Calculated properties

formula, case, theory, remark, result
clean TiN(100) surface, "ordered monolayer of the thiol C11H25NS (R-SH → RS* + ½ H2, R = 11-aminoundecyl), areal density 3.2 nm⁻², 2-molecule supercell", rev-vdW-DF2, not checked against measurements, grafting energy per molecule from the vapour onto the ungrafted surface (favourable when negative) -2.13 eV; energy change per unit area on reaction of the gas with the uncoated surface (negative if energy is released) -6.8 eV/nm²; Φ_bare 3.18 eV
"H-terminated diamond(111), with one H on each top C atom", "ordered monolayer of the alkyne C14H26 (C-H* + R-C≡CH → C-CH=CHR*, R = dodecyl), areal density 3.65 nm⁻², 1-molecule supercell", r2SCAN+rVV10 on rev-vdW-DF2 geometries, not checked against measurements, grafting energy per molecule from the vapour onto the ungrafted surface (favourable when negative) -2.19 eV
"α-Al2O3 (surface orientation (1-102), no adsorbates)", "ordered monolayer of the alcohol C10H5F17O (R-OH → RO* + H*, R = 1H,1H,2H,2H-perfluorodecyl, H* on a surface anion), areal density 3.08 nm⁻², 3-molecule supercell", r2SCAN+rVV10 on rev-vdW-DF2 geometries, not checked against measurements, grafting energy per molecule from the vapour onto the ungrafted surface (favourable when negative) -2.72 eV
bare RuAl(110), "ordered monolayer of the amine C4H11N (R-NH2 → RNH2*, R = butyl), 3.19 molecules per nm², 2 per cell", rev-vdW-DF2, not checked against measurements; r2SCAN+rVV10's magnetism here may be an artefact, grafting energy per molecule from the vapour onto the ungrafted surface (favourable when negative) -1.38 eV; energy change per unit area on reaction of the gas with the uncoated surface (negative if energy is released) -4.4 eV/nm²; Φ_bare 4.94 eV
bare Pt(111) substrate, "ordered monolayer of the phosphonic acid C7H9O3P (R-PO(OH)2 → RPO3H* + ½ H2, R = benzyl), areal density 5 nm⁻², 2-molecule supercell", optB88-vdW on rev-vdW-DF2 geometries, not checked against measurements, grafting energy per molecule from the vapour onto the ungrafted surface (favourable when negative) -1.17 eV
"bare tetragonal SrTiO3(001), TiO2-ended", "ordered monolayer of the alcohol C8H18O (R-OH → RO* + H*, R = octyl, H* on a surface anion), areal density 4.95 nm⁻², 3-molecule supercell", BEEF-vdW on rev-vdW-DF2 geometries, not checked against measurements, grafting energy per molecule from the vapour onto the ungrafted surface (favourable when negative) -1.56 eV
bare Ru(0001), "ordered monolayer of the thiol C6H6S (R-SH → RS* + ½ H2, R = phenyl), 3.17 molecules per nm², 1 per cell", rev-vdW-DF2, "not checked against measurements; a ring has leant over, and binds through its carbons", grafting energy per molecule from the vapour onto the ungrafted surface (favourable when negative) -2.75 eV; energy change per unit area on reaction of the gas with the uncoated surface (negative if energy is released) -8.7 eV/nm²
bare GeO2(110) in the rutile structure, "ordered monolayer of the amine C8H19N (R-NH2 → RNH2*, R = octyl), areal density 4.2 nm⁻², 3-molecule supercell", optB88-vdW on rev-vdW-DF2 geometries, not checked against measurements; sensitive to the slab's thickness; not every molecule is bonded to the surface, grafting energy per molecule from the vapour onto the ungrafted surface (favourable when negative) -2.27 eV
bare SnO2(110) in the rutile structure, "ordered monolayer of the carboxylic acid C9H18O2 (R-COOH → RCOO* + H*, R = octyl, H* on a surface anion), areal density 4.66 nm⁻², 2-molecule supercell", rev-vdW-DF2, "not checked against measurements; sensitive to the slab's thickness; not every molecule is bonded to the surface; protons moved, so the layer isn't quite the equation's product", grafting energy per molecule from the vapour onto the ungrafted surface (favourable when negative) -2.39 eV; energy change per unit area on reaction of the gas with the uncoated surface (negative if energy is released) -11.1 eV/nm²
"Ge(111), with one H on each top Ge atom", "ordered monolayer of the alkene C20H40 (Ge-H* + R-CH=CH2 → Ge-CH2CH2R*, R = octadecyl), 4.81 molecules per nm², 2 per cell", BEEF-vdW on rev-vdW-DF2 geometries, not checked against measurements, grafting energy per molecule from the vapour onto the ungrafted surface (favourable when negative) -2.24 eV
clean AlN(10-10) surface, "ordered monolayer of the phosphonic acid C10H6F17O3P (R-PO(OH)2 → RPO3H* + H*, R = 1H,1H,2H,2H-perfluorodecyl, H* on a surface anion), areal density 3.24 nm⁻², 1-molecule supercell", rev-vdW-DF2, "not checked against measurements; protons moved, so the layer isn't quite the equation's product", grafting energy per molecule from the vapour onto the ungrafted surface (favourable when negative) -7.26 eV; energy change per unit area on reaction of the gas with the uncoated surface (negative if energy is released) -23.5 eV/nm²
pristine (001) facet of monoclinic-phase WO3, "ordered monolayer of the thiol C7H8S (R-SH → RS* + H*, R = benzyl, H* on a surface anion), areal density 1.84 nm⁻², 1-molecule supercell", BEEF-vdW on rev-vdW-DF2 geometries, "not checked against measurements; protons moved, so the layer isn't quite the equation's product", grafting energy per molecule from the vapour onto the ungrafted surface (favourable when negative) -0.79 eV